Calculated properties

PET-OMat-S (machine-learned potential) predicts that the (1 1 0) face of Sc4ZrRh intermetallic (space group C2/m) (6.3 Å film) has a surface energy γ of 1.32 J m⁻².

HSE06 hybrid DFT predicts that the (1 0 0) face of In8Al intermetallic (space group I4/mmm) (20.3 Å film) (remark: doubtful: it includes the strain energy of another functional's geometry) has a surface energy γ of 0.45 J m⁻².

GAM predicts that the (10-10) surface of Pd2Ag7 (space group P-31m) (4.3 Å film) (remark: doubtful: it includes the strain energy of another functional's geometry) has a surface energy γ of 0.85 J m⁻².

DFT (PBEsol) gives the (1 0 0) face of CrRh3 intermetallic (space group I4/mmm) (5.6 Å film) a surface energy γ of 2.84 J m⁻².

HSE06 hybrid DFT gives the (1 1 0) face of rubidium lithium aluminum hydride (Rb2LiAlH6) (space group Fm-3m) (5.6 Å film) a surface energy γ of 0.32 J m⁻².

PET-OMat-S (machine-learned potential) gives the (100) surface of Ru5Rh (space group C2/m) (12.3 Å film) a surface energy γ of 3.09 J m⁻².

r2SCAN meta-GGA predicts that the (1 1 0) face of Nb8W2Mo intermetallic (space group C2/m) (8.5 Å film) (remark: doubtful: it includes the strain energy of another functional's geometry) has a surface energy γ of 2.73 J m⁻².

HISS predicts that the (11-20) face of CuSiAsS (space group R3m) (3.8 Å film) (remark: doubtful: it includes the strain energy of another functional's geometry) has a surface energy γ of 0.54 J m⁻².

PET-OMat-S (machine-learned potential) gives the (100) surface of Rb2NiCl5 (space group I4mm) (7.0 Å film) a surface energy γ of 0.11 J m⁻².

HSE06 hybrid DFT predicts that the (10-10) face of Hf3Ti3GeSi2 (space group P-62m) (6.0 Å film) (remark: doubtful: it includes the strain energy of another functional's geometry) has a surface energy γ of 2.66 J m⁻².

optPBE-vdW predicts that the (0 0 1) face of scandium bismuth selenide (Sc5Bi4Se) (space group I4/mmm) (14.6 Å film) (remark: doubtful: it includes the strain energy of another functional's geometry) has a surface energy γ of 0.60 J m⁻².

DFT-LDA predicts that the (0 0 1) face of strontium yttrium fluoride (SrY2F8) (space group C2) (5.1 Å film) (remark: doubtful: it includes the strain energy of another functional's geometry) has a surface energy γ of 0.73 J m⁻².

HSE03 predicts that the (10-10) surface of PdPtGe (space group P63mc) (14.2 Å film) (remark: doubtful: it includes the strain energy of another functional's geometry) has a surface energy γ of 1.72 J m⁻².

r2SCAN meta-GGA predicts that the (100) surface of Ag3PSe4 (space group Pmn21) (7.8 Å film) has a surface energy γ of 0.26 J m⁻².

DFT-LDA predicts that the (100) surface of Rb5Cl4I (space group C2/m) (13.6 Å film) (remark: doubtful: it includes the strain energy of another functional's geometry) has a surface energy γ of 0.37 J m⁻².

DFT (PBEsol) gives the (110) surface of Sc2RhPd (space group P4/mmm) (9.0 Å film) a surface energy γ of 1.49 J m⁻².